{"compound": "gas-phase reaction SnF(OH)3 → Sn(OH)3 + F", "method": "PBE0-D3(BJ)", "Sn-F distance to the leaving ligand in the reactant [Å]": 1.911, "total Wiberg-Mayer bond order to the leaving ligand": 0.58, "relaxed force constant of the bond that breaks [N/m]": 344, "Bader charge on the leaving ligand in the reactant [e]": -0.73, "electronic dissociation energy to unrelaxed fragments [kJ/mol]": 475}